Calculated properties

Crystal  Symmetry  System  Method  Remark  Result
zinc-blende ScN  -  Li_i^{0} center, 32-atom cell, N-rich  revTPSS  doubtful: it includes the strain energy of another functional's geometry  ΔE_f 0.22 eV
hexagonal HfSSe  P-6m2, #187  Te_Se center, 1 in 8  r2SCAN+rVV10  doubtful: it includes the strain energy of another functional's geometry  substitution energy E_sub 0.93 eV